With vdW-DF-C09, we obtain for the (110) facet of Rh₄Co (space group I4/m) (12.5 Å film) a vacuum work function of 4.59 eV.
With r2SCAN, we obtain for a Sn_As center (site 3 of 3) in Al₆P₂As₃Sb (space group P3m1) (1 in 9) an a-axis lattice constant of 4.019 Å, a lattice parameter c of 20.08 Å, an average nearest-neighbor distance at the 4-coordinate dopant site of 2.600 Å and a lattice volume change on a per-atom basis of 1.401 %.